{"compound": "TaNbC2", "space_group": "No. 187", "system": "10 GPa", "method": "r2SCAN", "N(E) within ~0.2 eV of E_F [states/eV per atom]": 0.408, "average Fermi velocity [10⁵ m/s]": 6.431}
{"compound": "Pd5Co3Ni2", "space_group": "Cmmm", "method": "PBE", "mass density [g/cm3]": 10.31, "average distance from each atom to its closest neighbor [Å]": 2.640, "cell parameter a [Å]": 3.796, "cell length b [Å]": 19.02, "unit cell dimension c [Å]": 3.687, "average distance from the Pd site to its 12 nearest neighbors [Å]": 2.660}
{"compound": "Li2TiMoO6", "space_group": "No. 146", "method": "PBEsol", "mass density [g/cm3]": 4.065, "average distance from each atom to its closest neighbor [Å]": 1.874, "cell parameter a [Å]": 5.051, "unit cell dimension c [Å]": 14.07, "average distance from the Ti site to its 6 nearest neighbors [Å]": 1.977}
{"compound": "Li4ScNbN4", "space_group": "No. 10", "system": "ε_[100] = -2%, uniaxial", "method": "PBE", "average electron effective mass [m_e]": 0.60}